Computed values

| Crystal | Symmetry | Case | Functional | Result |
|---|---|---|---|---|
| IrPtSi2 | P4/mmm | on the lattice of IrPtAl2 | PBEsol | (ρλ)_ab 7.330 10⁻¹⁶ Ω m²; out-of-plane (c-axis) ρλ product 5.517 10⁻¹⁶ Ω m² |
| beta-Sn | I41/amd | +2.4% biaxial strain in the (001) plane | WC | (ρλ)_ab 7.635 10⁻¹⁶ Ω m²; out-of-plane (c-axis) ρλ product 9.183 10⁻¹⁶ Ω m²; direction-averaged in-plane stress σip (positive for tension) 1.951 GPa |
| Ti2VCN2 | I4mm | - | PBEsol | (ρλ)_ab 6.303 10⁻¹⁶ Ω m²; out-of-plane (c-axis) ρλ product 17.15 10⁻¹⁶ Ω m²; νH 0.221; longitudinal wave velocity of the polycrystalline aggregate 10.11 km s⁻¹; transverse wave speed cT in a polycrystalline solid 6.051 km s⁻¹; Debye temperature from elastic constants 951.9 K |
| alpha-Ti | P63/mmc | - | PW91 | (ρλ)_ab 12.72 10⁻¹⁶ Ω m²; out-of-plane (c-axis) ρλ product 9.995 10⁻¹⁶ Ω m² |